Calculated properties

Crystal, Space group, Theory, Calculated E_gap [eV]
RbIF, I4/mmm, HISS, 2.97